Calculated properties

crystal  space group  system  method  result  experiment
orthorhombic YTlI4  No. 60  -  r2SCAN meta-GGA  V/N 48 Å³/atom  -
cubic MoNiPb2O6  No. 225  -  r2SCAN+rVV10  net magnetic moment μ 0.0 μB per atom  -
Tl2RaO4  Fd-3m  -  r2SCAN meta-GGA  calculated smallest direct band-gap energy Eg,dir 0.93 eV  -
Ac4NiMn2PdO12  R-3  -  r2SCAN+U  crystallographic density Dx 9.06 g/cm3; energy relative to competing phases 26 meV atom⁻¹  -
orthorhombic iron dioxide (FeO2)  No. 61  -  r2SCAN meta-GGA  largest atomic magnetic moment 2.90 μB; saturation magnetization 0.00 T; abs((N_↑ − N_↓)/(N_↑ + N_↓)) at EF 0.0 %; energy by which FM order is favored over the best competing order -157.6 meV per magnetic atom  -
orthorhombic Mn4LiAsTe3  No. 59  -  r2SCAN+rVV10  heat of formation -0.5 eV/atom  -
monoclinic TaPbO4  No. 15  -  r2SCAN+rVV10  calculated band gap 2.1 eV  -
Mn2PtVO6  R3  -  r2SCAN+rVV10  V/N 11 Å³/atom  -
triclinic TiGeSiO6  No. 1  -  HSE06 hybrid DFT  heat of formation -2.6 eV/atom  -
Ti3N4  I4/mmm  -  r2SCAN meta-GGA  heat of formation -1.5 eV/atom  -
monoclinic CuY2RbS6  No. 12  -  r2SCAN+rVV10  crystallographic density Dx 3.75 g/cm3; energy relative to competing phases 30 meV atom⁻¹; atomisation energy per atom 4.73 eV/atom  -
tetragonal HgAgRb2F6  No. 87  -  r2SCAN meta-GGA  V/N 18 Å³/atom  -
tetragonal Ga4InAs4P  No. 82  -  HSE06 hybrid DFT  calculated band gap 1.4 eV  -
brownmillerite FeMnCa2O5  -  -  r2SCAN+U  crystallographic density Dx 4.07 g/cm3; energy relative to competing phases 6 meV atom⁻¹  -
orthorhombic GaLi3Rb2O4  No. 72  -  r2SCAN meta-GGA  net magnetic moment μ 0.0 μB per atom  -
valentinite (antimony trioxide)  -  NSP calculation  r2SCAN+rVV10  calculated smallest direct band-gap energy Eg,dir 2.30 eV  Sb2O3 (orthorhombic, Pccn): optical gap = 3.3 eV